Calculated properties

Calculations on ZrPdCuAl (No. 187) with r²SCAN yield an enthalpy of formation of -0.61 eV atom⁻¹. With r²SCAN, we obtain for La2NiGe (No. 62) an interband contribution to ε2 at 0.5 eV of 39, an interband contribution to ε2 at 0.75 eV of 34, an interband contribution to ε2 at 1 eV of 32, an interband contribution to ε2 at 1.25 eV of 29, an interband contribution to ε2 at 1.5 eV of 24 and an interband contribution to ε2 at 2 eV of 18. Calculations on Nb3WFe8 (No. 156) with r²SCAN yield a magnetic moment per atom of 1.57 Bohr magnetons per atom. Calculations on TlBa2Cu2AmO7 (Pmm2) with HSE06 yield a computed direct gap Eg^dir of 1.74 eV.